Computed values

[DD-RSH-CAM] tetragonal BaTiO3 (P4mm), interstitial F (remark: the perfect host is probably unstable at 0 K): closest fluorine–titanium distance, charge state +1 = 2.03 Å, closest fluorine–titanium distance, charge state -1 = 1.90 Å